First-principles data

crystal  functional  remark  Schottky barrier height for electrons [eV]  Schottky barrier height for holes [eV]
Ge(001)–VPd2 interface  r2SCAN with HSE06 band edges  this method failed its lab check  0.66  -0.01
Pm-3m BaNbO3(110) on Pmc21 AlInN2(100) [wurtzite (11-20)]  r2SCAN+rVV10 with HSE06 band edges  this method failed a lab check: a barrier's change between two metals on one substrate  0.13  2.39
ZrRu(110) contact on cubic LaAlO3(110)  r2SCAN+rVV10 with HSE06 band edges  this method failed a lab check: a barrier's change between two metals on one substrate  0.78  4.09
Bi(0001)–single-layer SnS2 interface  r2SCAN+rVV10 with HSE06 band edges  this method failed a lab check: a barrier's change between two contacts, against spectra  0.193  2.271